Simulation summary

With PBE0-D3(BJ), we obtain for gaseous [Ga(OMe)]2 a dipole moment of 0.05 D, a HOMO energy of -5.82 eV, a calculated HOMO-LUMO gap of 4.99 eV, a zero-point energy of 218.3 kJ/mol, a standard entropy at 298 K of 420 J/(mol K) and a harmonic wavenumber of the strongest infrared band of 1104 cm-1.

With ωB97M-V//ωB97X-D3(BJ), we obtain for the gas-phase dissociation MoEtCl3⁻ → MoEtCl2 + Cl⁻ (remark: not checked against measurements) a dissociation energy at 0 K of 2.52 eV.

With transition-state theory on optB88-vdW//r2SCAN+rVV10, we obtain for the reaction C3H9OSi* + H2 → C3H10OSi + H* at a full inhibitor layer of (dimethylamino)trimethylsilane (bound by SiMe3(NMe2) + H* → SiC3H9* + C2H7N; 3.0 per nm²) on hydroxylated monoclinic ZrO2(-111) facet bearing 4.5 bridging OH groups per square nanometer (1.33 nm² cell, gas at 10 Pa) (remark: r2SCAN+rVV10 missed its lab check on layers' densities and losses; a higher saddle may lie on the way; a lower path may exist) a log10 of the net rate per site in s⁻¹, ignoring competing reactions (150 °C) of -18.4, a log10 of the net rate per site in s⁻¹, ignoring competing reactions (250 °C) of -13.3, a log10 of the net rate per site in s⁻¹, ignoring competing reactions (350 °C) of -9.8 and a log10 of the net rate per site in s⁻¹, ignoring competing reactions (450 °C) of -7.4.

Calculations on the elementary step CH2CHC(O)CHCHCCH* + O* → CHCHC(O)CHCHCCH* + OH* on Mo(110) with optB88-vdW//rev-vdW-DF2 (remark: the same calculation in rev-vdW-DF2 missed its lab check) yield an activation barrier from the separately adsorbed reactants of 1.53 eV.

With RPBE//rev-vdW-DF2, we obtain for the conversion of surface-bound BH3 to surface-bound BH2 and one H adatom on Rh(111) with acac preadsorbed at an areal density of 1.3 nm⁻² (1.57 nm² cell, acac: acetylacetonate) (remark: not checked against measurements; a bond is so stretched that an adsorbate may be little more than its pieces) a reaction energy (each species adsorbed separately) of -0.16 eV.

With r2SCAN+rVV10, we obtain for rutile TiO2 with 1 Ca for Ti and 1 O vacancy in 12 formula units (lowest arrangement found, stress-free, space group Pm) (remark: not checked against measurements; the rutile cell is partly reconstructed; the rutile cell can't hold a distortion that may lower it) a share of O in the valence band edge of 0.97, a share of Ti in the conduction band edge of 0.95 and a share of O in the conduction band edge of 0.05.

With HSE06 (relaxed in HSE06), we obtain for N on O's site in amorphous In-Ga-Zn oxide (In:Ga:Zn = 1:4:1) (at an O site originally bonded to Ga at 1.81 Å, Ga at 1.93 Å, Ga at 1.94 Å, Fermi level at the conduction band minimum, against ½N2 and ½O2) (remark: a learned potential made the glass; not checked against measurements, and a related check on crystals missed; one site in one model) a formation energy (charge +1) of 5.78 eV and a formation energy (charge 0) of 4.67 eV.

Calculations on CH2C(O)NC_ads on ruthenium (10-15) with rev-vdW-DF2 yield a C-O bond length within the adsorbate of 1.32 Å.

Calculations on an isolated pair of neutral Li and Sr atoms (lowest electronic state found, head-on collision, by centre-of-mass energy) with scalar-relativistic CCSD(T) (remark: not checked against measurements) yield a distance of closest approach (at 3000 eV) of 0.1744 Å.

Calculations on SiHMe3 adsorbed on 4H-SiC(0001), with one OH on each top Si atom (coverage 1.02 per nm², intact) with r2SCAN+rVV10 (remark: an idealized termination) yield a net Bader charge on the adsorbate of 0.01 e and a vacuum level shift on adsorption of 0.25 eV.

Calculations on the reaction AsH3 → AsH2* + H* (with the H going to the surface's O) on amorphous HfO2 with 6.7 OH per nm² (1.19 nm² cell) with ωB97M-V//r2SCAN+rVV10 (remark: r2SCAN+rVV10 missed its lab check on barriers; one patch of a glass that a learned potential made; other bonds change too) yield an activation barrier (from the adsorbed state) of 1.00 eV and a transition-state energy (relative to the separated reactants) of 0.41 eV.

With optB88-vdW//r2SCAN+rVV10, we obtain for the reaction [C5HF6O2]* + Ru(tmm)(CO)3 → [C5HF6O2]Ru(tmm)(CO)2* + CO (Ru(tmm)(CO)3 = tricarbonyl(trimethylenemethane)ruthenium) at a full inhibitor layer of hexafluoroacetylacetone (enol) (bound by Hhfac → C5HO2F6* + ½ H2; 2.8 per nm²) on bare TiN(100) (1.78 nm² cell) (remark: not checked against measurements; from a constrained structure, not a true saddle) a transition-state energy (relative to the separated reactants) of 5.31 eV.

With PBE0-D3(BJ)//ωB97X-D3(BJ), we obtain for H⁺ fragment ion production via e⁻ + CH2(SiH3)2 → SiH3CH2SiH2 + H⁺ + 2e⁻ in the gas phase (parent molecule: 1,3-disilapropane) (remark: not checked against measurements) a thermochemical threshold energy at 0 K of 17.33 eV.

With DFT-LDA, we obtain for monolayer NbOCl2 (NbOI2 type) (at -2% strain along the halogen-bridged axis with the other axis held, uniform polarization reversal at fixed lattice) (remark: not checked against measurements) a switching barrier of 3.55 meV per 8-atom cell.

Calculations on a pair made of sodium replacing zinc and a vacant oxygen site in wurtzite ZnO (charge +1, atom: O with 3 Zn at 1.91 to 1.92 Å and 1 Na at 2.16 Å, 2.2 Å from the defect) with r2SCAN ΔSCF (remark: such values missed their lab check) yield a core-level O 1s binding-energy shift (relative to the perfect crystal) of -0.39 eV, an initial-state part of the O 1s shift (relative to the perfect crystal) of -0.52 eV and a final-state (screening) part of the O 1s shift (relative to the perfect crystal) of 0.13 eV.

Calculations on a neutral Ga atom on Al's site in H-covered AlN(0001)-2×2 with N adatoms (1.00 nm² cell) with HSE06-D3(BJ)//r2SCAN+rVV10 (remark: r2SCAN+rVV10 missed its lab check) yield a segregation energy from the fifth atomic layer to the top atomic layer (a covered site) (negative if favourable) of -0.38 eV, a segregation energy from the fifth atomic layer to the top atomic layer (a site that bears an adatom) (negative if favourable) of -0.20 eV and a segregation energy from the fifth atomic layer to the third atomic layer (negative if favourable) of -0.23 eV.

Calculations on carbon replacing nitrogen in ordered Sc0.125Al0.875N in Cm, No. 8 (an ordered alloy, on the 4b site with 3 Al + 1 Sc neighbours at a mean 1.91 Å) with HSE06 hybrid DFT (remark: not checked against measurements) yield an emission width at 300 K (electron capture at charge 0) of 0.59 eV.

Calculations on the added Al atom (originally bonded to 5 F) carrying 2 NH3 on alpha-AlF3 (01-12) slab with one surplus AlF3 formula unit on the surface (1.92 nm² cell) with r2SCAN+rVV10 (remark: a state may be metastable) yield a Bader charge of the Al atom of 2.60 e, a total Bader charge of the ligands of 0.09 e, an outward displacement of the Al atom of 0.51 Å, a length of the Al atom's shortest bond to the surface of 1.82 Å and a number of the Al atom's remaining bonds to the surface of 2.

With transition-state theory on HSE06-D3(BJ)//r2SCAN+rVV10, we obtain for the reaction Si-H* + Mo(NMe2)4 → Si-NMe2* + MoH(NMe2)3 (Mo(NMe2)4 = tetrakis(dimethylamido)molybdenum) on H/Si(100)-(2×1) at one H per dimer atom (1.18 nm² cell, gas at 10 Pa) (remark: r2SCAN+rVV10 missed its lab check on sticking probabilities; an electron probably moves on adsorption; from a constrained structure, not a true saddle; with estimated vibrations) a log10 of the rate constant of the reaction from the adsorbed state in s⁻¹ (250 °C) of 1.7.

With r2SCAN meta-GGA, we obtain for a pair made of silicon replacing indium and the oxygen self-interstitial in bixbyite In2O3 (charge +1, on the In site with 6 O at 2.13 to 2.23 Å, atom: Si with 5 O at 1.70 to 1.93 Å, part of the defect) a Bader charge of Si (ground state) of 3.17 e.

Calculations on an O atom (bonded to 3 In and 1 Zn at 2.06 to 2.31 Å) in amorphous In-Ga-Zn oxide (In:Ga:Zn = 4:1:1) (defect-free, quenched sample 1) with LAK on r2SCAN geometries (remark: such values missed their lab check; a learned potential made the glass) yield a quadrupole coupling C_Q of ¹⁷O of 2.81 MHz.

Calculations on boron replacing hafnium in hafnon (HfSiO4) with HSE06 hybrid DFT (remark: the host's gap may be too narrow; not checked against measurements) yield a transition level above valence band (+1/-1) of 1.36 eV and a transition level below conduction band (+1/-1) of 5.86 eV.

With PBE0-D3(BJ) on r2SCAN+rVV10 geometries, we obtain for the reaction Al-O + H2O → Al-OH + H-O of one molecule with one Al-O bond in a-Zr2Al2O7 (at one 2.08 Å bond picked as typical, with the attacked Al bonded to 5 O, and the leaving O to 2 Al and 2 Zr at angles of 91°, 94° and 109° to the bond) (remark: not checked against measurements; a learned potential made the glass; other bonds change too; the search is unsure in glasses with a metal) an energy of the molecule beside the bond before it reacts (relative to the free gas and the empty glass) of 0.94 eV.

With r2SCAN meta-GGA, we obtain for a Zn atom (bonded to 6 O; to 4 O without the defect; 2.65 Å from the defect) at interstitial H (charge -1; as a hydroxyl; nearest metals Ga at 2.3 Å, Zn at 2.3 Å, Zn at 2.4 Å, Zn at 2.6 Å and Zn at 2.7 Å) in amorphous Ga-Zn-O with Ga:Zn = 1:2 (remark: such values missed their lab check; a learned potential made the glass; metals trap two of the electrons, and in HSE06 such forms are almost never as stable as charge +1; includes a lasting rearrangement of the glass) a quadrupole coupling C_Q of ⁶⁷Zn of -9.7 MHz and a field-gradient asymmetry η of 0.26.

With HSE06 on r2SCAN+rVV10 geometries, we obtain for (Al, H) co-doped rutile TiO2 (1 Ti-site Al and 1 interstitial H in 8 f.u.) (lowest arrangement found, (101) film clamped to the lattice of RuO2, space group P1) (remark: not checked against measurements; for one orientation of the dopants) a calculated band gap of 3.80 eV.

Calculations on the reaction tmm* → CH2C(CH)CH2* + H* on Mo/N-terminated β-Mo2N(001) (tmm: trimethylenemethane) with rev-vdW-DF2 (remark: the program warned about an electronic state) yield a C-H distance in the transition state (breaking bond) of 1.66 Å, a magnitude of the transition state's imaginary frequency (rigid slab) of 804 cm-1, a net Bader charge on the adsorbate in the transition state of -1.18 e and a zero-point correction to the forward barrier of -0.14 eV.

Calculations on OH⁻-mediated Si–N bond breaking in the Si(OH)3-NH2 cluster model of silicon nitride in water (1 further explicit water, etchant at 1 mol/L, associative path) with B3LYP-D4/C-PCM (remark: this method missed its lab check; with so few waters the separated reactants lie too high, so the etchant seems too reactive; ωB97M-V's Si-N barriers are far below those from measured etch rates) yield a Gibbs energy rise at 25 °C (between the two points that set ωB97M-V's barrier) of 60.5 kJ/mol.

With PBE0-D3(BJ)//ωB97X-D3(BJ), we obtain for gaseous IrF2(OH)⁺ (doublet, cation of: difluoro(hydroxo)iridium) an electronic energy of the quartet relative to the doublet of 0.26 eV.

With r2SCAN+rVV10//rev-vdW-DF2, we obtain for CH3CH2CH2CH2 adsorbed on Si-terminated ZrSi2(021) (axes c < a < b) (remark: the same calculation in rev-vdW-DF2 missed its lab check) a formation energy (against CH4(g) and H2(g)) of 1.56 eV.

Calculations on I substituting for one Al atom at a depth of 5.7 Å in Al-terminated NiAl(100) with RPBE on rescaled rev-vdW-DF2 geometries (remark: the same calculation in rev-vdW-DF2 missed its lab check on pure metals; the clean slab may be magnetic) yield a substitution energy (I taken from gaseous HI minus ½ H2, Al returned to solid Al) of 5.10 eV.

Calculations on Sn-substituted rutile TiO2 (1 Sn_Ti per 8-f.u. cell) ((110) film clamped to the lattice of IrO2, space group P1, the ideal rutile cell's axes a ≤ b, single domain at 0 K and fixed strain) with DFT (PBEsol) (remark: the same calculation in r2SCAN+rVV10 missed its lab check; the cell is polar, so this may be a frozen ferroelectric's response; undoped rutile TiO2 comes out much too soft) yield a mean static permittivity of 206, a static permittivity normal to the film of 95.9, a static permittivity along a of 204, a static permittivity along b of 231 and a static permittivity along c of 182.

With LAK on r2SCAN geometries, we obtain for an O atom (bonded to 1 Ga and 2 Zn; 3.51 Å from the defect) at interstitial H (charge +1; as a hydroxyl; nearest metals Ga at 2.4 Å, Zn at 2.5 Å, Zn at 2.6 Å, Zn at 3.1 Å and Ga at 3.2 Å) in amorphous mixed oxide of indium, gallium and zinc in the atomic proportions 5:1:3 (remark: such values missed their lab check; a learned potential made the glass; includes a lasting rearrangement of the glass) a quadrupole coupling C_Q of ¹⁷O of 3.20 MHz.